According to HSE06, C on O's site next to Ca on Hf's site in monoclinic HfO2 in P21/c (charge 0, spin 1, on the O site with 3 Hf at a mean 2.08 Å, about C1 symmetry, nucleus: O with 3 Hf at 2.02 to 2.10 Å, 2.67 Å from the atom with the most spin) has a smallest-magnitude principal value of the ¹⁷O hyperfine tensor of -7.13 MHz, a ¹⁷O A-tensor eigenvalue of intermediate magnitude of -7.20 MHz, a ¹⁷O principal hyperfine coupling constant (largest in magnitude) of -19.1 MHz and a core contribution to the ¹⁷O Fermi contact term of 3.01 MHz.